DFT results

Q: What does r2SCAN ΔSCF on r2SCAN+rVV10 geometries give for an O atom (in C9H17HfN2O3; bonded to 2 O) of the adsorbed product of the step O-Hf(C5H5)(NMe2)2* + O3 → O-Hf(C5H5)(NMe2)(NMeCH2-OOOH)* (earlier: HfCp(NMe2)3 binds at O-H and loses NMe2 as HNMe2) on silanol-terminated SiO₂ (α-cristobalite, (101) face) with 4.9 single ≡Si–OH sites per nm² (at a coverage of 0.61/nm²) (remark: not checked against measurements; the product may have lower forms)?
A: The initial-state part of the O 1s shift (relative to O bonded to 2 O in gaseous O3) is -4.41 eV.

Q: What does PBEsol ΔSCF on HSE06 geometries give for an O atom (bonded to 2 Si at 1.62 to 1.64 Å with an angle of 145°; 3.4 Å from the defect's centre; 1.4 Å into the amorphous SiO2 from the interface) at a Si dangling bond (backed by three Si, a model of the Pb1 centre) (charge 0; spin moment 1 μB; 1.1 Å into the Si from the interface) in a stack of SiO₂/Si(001) (model 2) (remark: atoms' shifts narrowly missed their lab check; one small model of the interface)?
A: The O 1s ΔBE (initial-state part, ref. mean BE inside a-SiO₂ without the defect) is 0.19 eV and the O 1s final-state shift, referenced to the mean peak position in the interior of the pristine amorphous SiO₂ is -0.56 eV.

Q: What does r2SCAN ΔSCF on r2SCAN+rVV10 geometries give for an O atom (bonded to Mo) of intact adsorbed MoOCl4 on amorphous HfO₂ surface with OH at an areal density of 6.7 nm⁻² (at a coverage of 0.84/nm²) (remark: not checked against measurements; one small patch, and a learned potential made the glass; at best metastable, as a reacted form is lower; a bond of the surface opens)?
A: The initial-state component of the O 1s binding energy shift with respect to O bound to Mo in gaseous MoOCl₄ is -1.49 eV.

Task: estimate the r2SCAN ΔSCF on r2SCAN+rVV10 geometries result for a surface O atom (bonded to 6 La; 2.0 Å below the adsorbate-free surface's top heavy atom) beside the adsorbed product of the step MoO2Cl2 → MoO2Cl* + Cl* on clean hexagonal La₂O₃(0001) (at a coverage of 0.83/nm²) (remark: its lab check passed, but had no case like this; the substrate's O line converged slowly; the product may have lower forms).
Answer: O 1s CLS in the initial-state approximation, relative to the substrate peak -0.13 eV

Q: What does r2SCAN ΔSCF on r2SCAN+rVV10 geometries give for an O atom (in ClMoO2; bonded to Mo, and to In of the surface; one of 2 alike) of the adsorbed product of the step O-H* + MoO2Cl2 → O-MoO2Cl* + HCl on hydroxyl-terminated bixbyite In₂O₃(111) with 3.4 bridging OH groups per square nanometer (at a coverage of 0.56/nm²) (remark: its lab check passed, but had no case like this; the product may have lower forms)?
A: The O 1s CLS in the initial-state approximation, relative to the substrate peak is 1.85 eV.

Q: What does r2SCAN ΔSCF on r2SCAN+rVV10 geometries give for an O atom (bonded to Mo, and to Al of the surface) of intact adsorbed MoOCl4 on bare α-Al2O3(0001) (coverage 0.73 per nm²) (remark: its lab check passed, but had no case like this; partly dissociated, with a bond stretched by over 18%; a bond of the surface opens)?
A: The O 1s CLS in the initial-state approximation, relative to the substrate peak is 3.47 eV.

Q: What does r2SCAN ΔSCF on r2SCAN+rVV10 geometries give for an O atom (in ClMoO2; bonded to Mo, and to Zn of the surface) of the adsorbed product of the step MoO2Cl2 → MoO2Cl* + Cl* on clean (101̄0) surface of wurtzite ZnO (at a coverage of 0.75/nm²) (remark: its lab check passed, but had no case like this; the product may have lower forms)?
A: The O 1s CLS in the initial-state approximation, relative to the substrate peak is 0.92 eV.

Q: What does r2SCAN ΔSCF on r2SCAN+rVV10 geometries give for a surface O atom (bonded to O and 3 Zr; 2.5 Å below the adsorbate-free surface's top heavy atom; O-O 1.48 Å, O-Zr 2.20 to 2.68 Å) beside reacted F2 (split into 2 × F (on Zr)) on bare, unpassivated (1̄11) surface of the monoclinic polymorph of ZrO₂ (at a coverage of 0.75/nm²) (remark: its lab check passed, but had no case like this; other products may be lower)?
A: The O 1s CLS in the initial-state approximation, relative to the substrate peak is 1.93 eV.

Task: estimate the r2SCAN ΔSCF on r2SCAN+rVV10 geometries result for an O atom (in ClMoO2; bonded to Mo) of the adsorbed product of the step MoO2Cl2 → MoO2Cl* + Cl* on bare Ge(100), with buckled dimers (p(2×2)) (coverage 0.78 per nm²) (remark: not checked against measurements; the product may have lower forms).
Answer: initial-state component of the O 1s binding energy shift with respect to O bound to Mo in gaseous MoO₂Cl₂ -0.30 eV

Q: What does r2SCAN ΔSCF on r2SCAN+rVV10 geometries give for an O atom (in H2O, which has no bond to the surface; bonded to 2 H) of reacted H2O2 (split into H2O (with no bond to the surface) and O (on Si)) on Si(111) slab with every first-layer Si terminated by a single CH₃ (at a coverage of 0.87/nm²) (remark: not checked against measurements; other products may be lower)?
A: The initial-state part of the O 1s shift (relative to O bonded to H and O in gaseous H2O2) is -1.77 eV.

Q: What does PBEsol ΔSCF on HSE06 geometries give for an O atom (bonded to 2 Si at 1.63 to 1.65 Å with an angle of 120°; 5.2 Å from the defect's centre; 1.9 Å into the Si from the interface) at interstitial H (charge 0; spin moment 1 μB; 0.4 Å into the Si from the interface) in a stack of Si₄O₅N₂/Si(001) (remark: atoms' shifts narrowly missed their lab check; one small model of the interface; includes this model's interface dipole)?
A: The O 1s ΔBE (initial-state part, ref. mean BE inside a-Si₄O₅N₂ without the defect) is -0.24 eV and the O 1s final-state shift, referenced to the mean peak position in the interior of the pristine amorphous Si₄O₅N₂ is -1.13 eV.

Q: What does PBEsol ΔSCF on HSE06 geometries give for an O atom (bonded to 1 Si at 1.71 Å and 2 Hf at 2.08 to 2.12 Å; 2.0 Å from the defect's centre; 0.1 Å into the monoclinic HfO2 from the interface) at an O vacancy (charge -1; spin moment 1 μB; 0.2 Å into the monoclinic HfO2 from the interface) in a stack of monoclinic-phase (001) HfO₂ on top of a-SiO₂ (remark: atoms' shifts narrowly missed their lab check; one small model of the interface)?
A: The O 1s ΔBE, initial-state part (ref. mean line inside defect-free m-HfO₂) is -0.43 eV and the final-state contribution to the O 1s core-level shift relative to the average line inside defect-free monoclinic HfO₂ is 0.31 eV.

Q: What does PBEsol ΔSCF on HSE06 geometries give for an O atom (bonded to 1 C at 1.45 Å and 1 Si at 1.68 Å with an angle of 120°; 4.1 Å from the defect's centre; 0.5 Å into the amorphous SiO2 from the interface at the C face (000-1) of 4H-SiC) at an O vacancy (charge -1; spin moment 1 μB; 1.7 Å into the amorphous SiO2 from the interface at the C face (000-1) of 4H-SiC) in a stack of SiO₂/4H-SiC structure with polar interfaces (remark: atoms' shifts narrowly missed their lab check; one small model of the interface)?
A: The ΔE_B^initial(O 1s) vs. the same atom without the defect is -0.37 eV and the contribution of final-state screening to the oxygen 1s XPS shift compared with the same atom without the defect is 0.11 eV.

Task: estimate the r2SCAN ΔSCF on r2SCAN+rVV10 geometries result for a surface O atom (bonded to Ga and In, and to Cl of the adsorbate; 0.1 Å above the adsorbate-free surface's top heavy atom) beside reacted ClF3 (split into ClF2 (on In and O) and F (on Zn)) on bare non-crystalline InGaZnO₄ (at a coverage of 0.86/nm²) (remark: its lab check passed, but had no case like this; one small patch, and a learned potential made the glass; other products may be lower).
Answer: O 1s CLS in the initial-state approximation, relative to the substrate peak 3.22 eV

Q: What does r2SCAN ΔSCF on r2SCAN+rVV10 geometries give for an O atom (bonded to Mo; accepting an H bond from N; one of 2 alike) of intact adsorbed MoO2Cl2 on NH₂-terminated AlN(0001) with NH₃ replacing NH₂ on one in four of the top Al atoms (at a coverage of 1.00/nm²) (remark: not checked against measurements; the slab has an unscreened polarization field)?
A: The initial-state component of the O 1s binding energy shift with respect to O bound to Mo in gaseous MoO₂Cl₂ is -1.62 eV.

Task: estimate the r2SCAN ΔSCF on r2SCAN+rVV10 geometries result for an O atom (bonded to Ru, and to Si of the surface) of intact adsorbed RuO4 on amorphous Si₃N₄ surface with 4.3 NH₂ and 4.3 NH groups per nm² (at a coverage of 0.86/nm²) (remark: not checked against measurements; one small patch, and a learned potential made the glass; the surface is metastable, as it has a lower form; a bond of the surface opens).
Answer: initial-state component of the O 1s binding energy shift with respect to O bound to Ru in gaseous RuO₄ -3.46 eV

Q: What does r2SCAN ΔSCF on r2SCAN+rVV10 geometries give for an O atom (bonded to Mo, and to Mg of the surface; O-Mo 1.72 Å, O-surface Mg 2.13 Å) of intact adsorbed MoO2Cl2 on bare (100) face of MgO (at a coverage of 0.71/nm²) (remark: its lab check passed, but had no case like this; a bond of the surface opens)?
A: The O 1s CLS in the initial-state approximation, relative to the substrate peak is 2.45 eV.

Q: What does r2SCAN ΔSCF on r2SCAN+rVV10 geometries give for an O atom (in C3NiO3; bonded to C; O-C 1.14 Å) of reacted Ni(CO)4 (split into C3NiO3 (on Al and Ni) and CO (on Ni)) on bare (110) face of NiAl (at a coverage of 1.08/nm²) (remark: not checked against measurements; other products may be lower)?
A: The initial-state O 1s chemical shift referenced to C-bonded O in the free Ni(CO)₄ molecule, after adding the surface's pre-adsorption work function is 0.03 eV.